Computed values

We ran r²SCAN+rVV10 on the reaction MoCl5 → MoCl4* + Cl* on amorphous HfO₂ with 6.7 × 10¹⁴ F atoms/cm² (1.19 nm² supercell) (remark: this method missed its lab check on barriers; a lower path may exist; one patch of a glass that a learned potential made; the slab has a lower form) and found that its ETS − EIS, with the adsorbed state as initial state (IS) is 0.06 eV and its saddle-point energy relative to the isolated reactants is -1.71 eV.